- Mo₂NbTaP₄ (space group P3m1, trigonal), Cl_P defect (site 3 of 8), x_Cl = 4.17%: N12-SX density of states within about 0.4 eV of the Fermi level 0.365 states/eV per atom
- Au₇Pd₃ (space group C2/m, monoclinic), neutral Au_Pd defect (next to 10 Au and 2 Pd), calculated in a cell of 30 atoms: HISS density of states within about 0.4 eV of the Fermi level 0.234 states/eV per atom
- MgPt2Ga (space group I4/mmm), neutral Ga vacancy, 32-atom cell: r2SCAN meta-GGA density of states within about 0.4 eV of the Fermi level 0.213 states/eV per atom
- La₄AsTe₃ (space group I4/mmm, tetragonal), Cl_Te defect (site 1 of 2), x_Cl = 16.7%: DFT-LDA density of states within about 0.4 eV of the Fermi level 0.692 states/eV per atom
- PtNb2S6, neutral Nb vacancy in a sheet, 27-atom cell: WC (remark: doubtful: the average over energy may be far from the value at the Fermi level itself, and can even change the other way) density of states within about 0.4 eV of the Fermi level 0.185 states/eV per atom
- TiNb₅C₆ (space group C2/m, monoclinic): r2SCAN meta-GGA density of states within about 0.4 eV of the Fermi level 0.322 states/eV per atom
- ZrPd6Bi (space group P4/mmm), Cd substituting for Bi, 1 in 4: vdW-DF2 density of states within about 0.4 eV of the Fermi level 0.327 states/eV per atom
- SnPtPd (space group P-62m, hexagonal): vdW-DF-cx (remark: doubtful) density of states within about 0.4 eV of the Fermi level 0.284 states/eV per atom
- Bi₃Pt₂Te (space group P-3, trigonal), Pb_Pt defect (next to 6 Bi), substitution level 1/12: DFT (PBEsol) density of states within about 0.4 eV of the Fermi level 0.458 states/eV per atom
- GaIn₃Mg₄Ba₂ (space group P-4m2, tetragonal), neutral V_Mg defect (site 2 of 3), calculated in a cell of 30 atoms: r²SCAN+SOC (remark: doubtful: the average over energy may be far from the value at the Fermi level itself, and can even change the other way) density of states within about 0.4 eV of the Fermi level 0.523 states/eV per atom
- PtPdTeSe3 (space group Pc): HSE06 hybrid DFT density of states within about 0.4 eV of the Fermi level 0.130 states/eV per atom
- AlGa₅N₃As₃ (space group P31m, trigonal): r2SCAN meta-GGA density of states within about 0.4 eV of the Fermi level 0.108 states/eV per atom
- Nb₂ZrN₃ (space group P-6m2, hexagonal): r²SCAN+rVV10 density of states within about 0.4 eV of the Fermi level 0.292 states/eV per atom
- Pd₆RhPtMn (space group Cm, monoclinic): DFT-LDA (remark: not the ground state) density of states within about 0.4 eV of the Fermi level 1.396 states/eV per atom, spin polarisation near the Fermi level 16.52 %, largest spin moment on one atom 3.615 μB
- A15 PdV₃, Ti_Pd defect, substitution level 1/8: DFT (PBEsol) density of states within about 0.4 eV of the Fermi level 1.228 states/eV per atom
- Si2GeSn (space group P-3m1): DFT (PBEsol) density of states within about 0.4 eV of the Fermi level 0.075 states/eV per atom